First-principles data

At the PET-OMat-S (machine-learned potential) level, GaNaS2 in P-3m1, No. 164 (remark: without LO-TO splitting) shows a top optical phonon of 303 cm⁻¹.

At the rVV10 level, Ag2N2C2SO in Pm (remark: without LO-TO splitting) shows a top optical phonon of 2139 cm⁻¹.

According to SevenNet-0 (machine-learned potential), K3CsH4S4 in R3m, No. 160 has a bulk modulus of 9 GPa.

At the r2SCAN level, Zn2Be2TeSe3 in Pm, No. 6 (+2% isotropic strain within the (100) plane) shows an energy relative to the unstrained cell of 7.512 meV/atom and a mean in-plane stress, positive in tension of 2.738 GPa.

According to PBEsol, Ga4InAs4Sb in R3m, No. 160 has an energy of formation of -0.2 eV per atom.

According to HSE06, AlGa5N6 in Cmmm, No. 65 (+1% isotropic strain within the (001) plane) has a computed smallest direct gap of 2.498 eV.

According to BEEF-vdW, SnGeSe4 in C2/m, No. 12 (remark: without LO-TO splitting) has a top optical phonon of 259 cm⁻¹.

At the PET-MAD-S 1.6 (machine-learned potential) level, Ru3AuAl4 in Pmmm shows an energy of formation of -0.7 eV per atom.

At the HISS level, GaPt2TiSr in I-4m2, No. 119 (-1% isotropic strain within the (001) plane) shows a lowest optical phonon at the zone centre (negative if imaginary) of 95.05 cm⁻¹.

At the ωB97X level, Rb2LiIrF6 in Fm-3m shows a computed smallest direct gap of 10.10 eV.

According to HISS, L12 Ir3Hf ([001], [110] shear strain component = +0.75%) has a lowest optical phonon at the zone centre (negative if imaginary) of 148.6 cm⁻¹.

At the PET-MAD-S 1.6+D3(BJ) (machine-learned potential) level, Al2BP2As in P3m1, No. 156 (+1% isotropic strain within the (0001) plane) shows an energy relative to the unstrained cell of 2.304 meV/atom and a mean in-plane stress, positive in tension of 1.998 GPa.

At the SCAN+rVV10 level, Ti4N in Cmmm, No. 65 shows a volume of 14 Å³ per atom.

According to r2SCAN, Cu3Ta in P6_3/mmc, No. 194 has a density of states within about 0.2 eV of the Fermi level of 0.771 states/eV per atom.

At the OFR2 level, SnPd2Lu in Fm-3m, No. 225 shows an energy of formation of -0.9 eV per atom.

According to mTASK, AgKF2 in R-3m, No. 166 has a computed band gap of 4.3 eV.